DFT results

CsKIn2Pb2 [P4mm] by LDA (remark: doubtful) -> density of states within about 0.2 eV of the Fermi level 0.171 states/eV per atom
Sb4AlNAs4 [I-4] by PBEsol -> density of states within about 0.2 eV of the Fermi level 0.203 states/eV per atom, shear modulus (Hill average) 13.02 GPa, Young's modulus (Hill average) 35.70 GPa, elastic constant C11 59.08 GPa, elastic constant C12 29.66 GPa, elastic constant C13 40.51 GPa
Sc2In2C [R-3m] by r²SCAN+rVV10 -> density of states within about 0.2 eV of the Fermi level 0.440 states/eV per atom
Sc3Zr [Pmm2, no. 25] by LDA -> density of states within about 0.2 eV of the Fermi level 1.780 states/eV per atom, mean Fermi velocity 1.750 10⁵ m/s
Ag9Au [P4/mmm] by MGGAC (remark: doubtful) -> density of states within about 0.2 eV of the Fermi level 0.236 states/eV per atom
Y2Co2RhSi [C2/m] by PBEsol+SOC -> density of states within about 0.2 eV of the Fermi level 0.812 states/eV per atom
Si3C [Imm2, no. 44], on the lattice of Ge3C by mBEEF -> density of states within about 0.2 eV of the Fermi level 0.051 states/eV per atom
Y2ZnAl [Amm2, no. 38] by PBEsol -> density of states within about 0.2 eV of the Fermi level 1.064 states/eV per atom, mean Fermi velocity 2.387 10⁵ m/s, shear modulus (Hill average) 36.41 GPa, Young's modulus (Hill average) 91.50 GPa, Drude plasma energy (mean over directions) 2.962 eV, resistivity times mean free path, ρλ (mean over directions) 18.09 10⁻¹⁶ Ω m²
Ti2ZnN MAX phase, -1.2% uniaxial strain along [1-100] by LDA -> density of states within about 0.2 eV of the Fermi level 0.588 states/eV per atom
Ti2Rh [I4/mmm], -2.4% biaxial strain in the (001) plane by PBEsol (remark: doubtful: the average over energy may be far from the value at the Fermi level itself, and can even change the other way) -> density of states within about 0.2 eV of the Fermi level 0.438 states/eV per atom
SrLaAg2As2 [P-3m1, no. 164] by PBEsol -> density of states within about 0.2 eV of the Fermi level 0.389 states/eV per atom, shear modulus (Hill average) 35.42 GPa, Young's modulus (Hill average) 90.25 GPa, elastic constant C11 140.3 GPa, elastic constant C12 54.77 GPa, elastic constant C13 42.74 GPa
Ti3InAl2 [P4/mmm, no. 123] by HSE06 -> density of states within about 0.2 eV of the Fermi level 0.529 states/eV per atom